1. ZrTa2C3 (P21/m), (100) surface, 5.5 Å film: r2SCAN+D3(BJ)-ATM (remark: doubtful: it includes the strain energy of another functional's geometry) surface energy 3.6 J/m²
2. monoclinic zirconium(IV) oxide (P2_1/c), (010) surface, d_slab = 10.5 Å: LDA (remark: doubtful: it includes the strain energy of another functional's geometry) surface energy 2.7 J/m² [measured: ZrO2 (monoclinic, P21/c): mean surface energy = 3.4 J/m² (surface enthalpy, anhydrous surface, averaged over facets, calorimetry on nanoparticles)]